Crystal, Symmetry, Case, Theory, Result
CTe2, P42/mnm, -, optPBE-vdW, mean atomic volume 39.1 A^3/atom
Zn2LiGaSe4, Amm2, -, PBE0, strong-absorption onset (α = 10 μm⁻¹) 3.850 eV; reflectivity at 589 nm 17.95 %; n(589 nm) 2.470; imaginary refractive index (589 nm) 0.024; n(193 nm) 2.864; imaginary refractive index (193 nm) 1.420
B4SbAs3, P-43m, -, MACE-MPA-0 (machine-learned potential), mean atomic volume 14.9 A^3/atom
K5PdAgO2, P4/mmm, -1% strain applied along the [001] axis, r²SCAN, E_strain 0.755 meV per atom; σ_uniaxial (tensile > 0) -0.720 GPa
CV2, P-3m1, ε_biax = -1% in the (11-20) plane, LDA, "electronic density of states near the Fermi level (within about 0.2 eV) 0.573 states/eV per atom; average Fermi velocity 2.150 10⁵ m/s; E_strain 3.493 meV per atom; average in-plane normal stress (+ tensile, − compressive) -5.402 GPa"
WCuAl, Imma, -, r²SCAN, mass per unit volume 11.39 g/cc; mean NN distance 2.533 Å; unit-cell parameter a 4.775 Å; unit-cell parameter b 4.957 Å; length of lattice vector c 6.761 Å; average of the 16 shortest interatomic distances from the W site 2.868 Å
InFeGaF6, C2, moments alternating up-down-up-down, WC, highest spin magnetic moment among all atomic sites 3.634 μB; energy relative to the FM-initialized state 0.865 meV per Fe atom
Ti5Pb3, Cmmm, -, MGGAC, calculated bandgap 0.00 eV